First-principles data

compound, space group, system, functional, remark, result
HgBaKAs, "F4̄3m, cubic", -, PET-OMAD-S (machine-learned potential), -, volume 31 Å³ per atom
Ag₄Pt₄Pd, "I4/mmm, tetragonal", -, SG4, -, volume 15 Å³ per atom
ScSeF, "C2/m, monoclinic", -, rVV10, -, hole mass (harmonic mean over directions) 0.756 m_e; shear modulus (Hill average) 25.43 GPa; Young's modulus (Hill average) 68.15 GPa; Poisson's ratio (Hill average) 0.340
V₂TaC, "Cmcm, orthorhombic", -, r2SCAN, -, volume 12 Å³ per atom
Heusler Rh₂MnSi, -, -, RPA@PBEsol, doubtful: it includes the strain energy of another functional's geometry, formation energy -0.7 eV per atom
HfLi₂Cl₆, "P3̄1m, trigonal", -, PET-OMAD-S+D3(BJ) (machine-learned potential), -, volume 21 Å³ per atom
MgZn₂BaSi₂O₈, "P3̄, trigonal", -, CAM-B3LYP, -, bulk modulus 125 GPa
GeTiS2Se2, P3m1, -, r2SCAN, -, density of states within about 0.4 eV of the Fermi level 0.189 states/eV per atom
Ti2GaN, R3m, -, PBEsol, -, density of states within about 0.2 eV of the Fermi level 0.456 states/eV per atom; mean Fermi velocity 3.396 10⁵ m/s; shear modulus (Hill average) 117.8 GPa; Young's modulus (Hill average) 286.9 GPa; elastic constant C11 328.2 GPa; elastic constant C12 80.99 GPa
PbB2S3F2, P31m, -, r2SCAN+rVV10, -, formation energy -1.4 eV per atom
Ba2IrZnO6, Fm-3m, at 6 GPa, PBEsol, not the ground state; without LO-TO splitting, highest zone-center phonon frequency 765 cm⁻¹
Zn₃Mg₄O₇, "I4/mmm, tetragonal", ε_biax = -3% in the (001) plane, r2SCAN, -, strain normal to the (001) plane 2.867 %